[DFT-HSE06] CdPbF6 [R-3] (remark: doubtful: it relaxed to a cell whose proportions differ from the given one's by over 8%): calculated smallest direct gap = 4.261 eV
[DFT-PBEsol] tetragonal MgCdSn2As4 [I-4] (remark: doubtful: the gap is so narrow that the bands may be crossed or inverted): calculated smallest direct gap = 0.050 eV
[DFT-HSE06] trigonal Al3As2Sb [P3m1], (0001)-plane biaxial strain: -1%: calculated smallest direct gap = 1.473 eV
[DFT-r2SCAN] triclinic CsSnGaF6 [P1], -3.6% [001] uniaxial strain, lateral dimensions fixed (remark: doubtful): calculated smallest direct gap = 5.327 eV